Calculated properties

[DFT-PBEsol] BaHg2As2 [I4/mmm], -2.4% uniaxial strain along [110]: cell volume per atom = 25.2 Å³ per atom
[DFT-PBEsol] TiWO5 [I4mm]: cell volume per atom = 17.4 Å³ per atom
[PBE+U] GdW2BSi [Cmcm]: cell volume per atom = 17.2 Å³ per atom
[Stillinger-Weber (force field)] ordered HgS0.5Se0.5 [P3m1], +1.2% biaxial strain in the (0001) plane: cell volume per atom = 26.9 Å³ per atom